At the r2SCAN+U+rVV10 shifted to the HSE06 gap level, Cl8 K1 Rb1 V2 (R-3, rhombohedral) shows an onset of direct absorption at 1 per μm of 3.60 eV, a calculated onset above band gap of 0.03 eV, an onset of direct absorption at 10 per μm of 3.74 eV, a direct absorption at 589 nm of 0.00 per μm and an efficiency of an ideal solar cell 0.5 μm thick by direct absorption of 0.9 %.